Computed values

With PBEsol, we obtain for YNbCo2Ge2Si2 in Immm a theoretical E_gap of 0.0 eV.
Calculations on Bi2Li2SiTe5 in P1, no. 1 with HSE06 yield a theoretical E_gap of 0.3 eV.
With r2SCAN, we obtain for Sc2LiO3 in Immm, no. 71 a theoretical E_gap of 0.0 eV.
Experimentally, Cd2GeO4 (amorphous) has an optical gap of 3.4 eV. Calculations on Cd2GeO4 in I4/mmm with HSE06 yield a theoretical E_gap of 2.4 eV.
With GW (G₀W₀@r²SCAN), we obtain for Zr2HS3Br3 in Cm, no. 8 a theoretical E_gap of 3.7 eV.
Calculations on M'-TaLuO4 in P2/c, no. 13 with r²SCAN+rVV10 yield a theoretical E_gap of 4.6 eV.
With HSE06, we obtain for cubic PtK2Br6 in Fm-3m, no. 225 a theoretical E_gap of 2.1 eV.
Calculations on Sn2Tc5ReAs12 in P-42m, no. 111 with HSE06 yield a theoretical E_gap of 0.9 eV.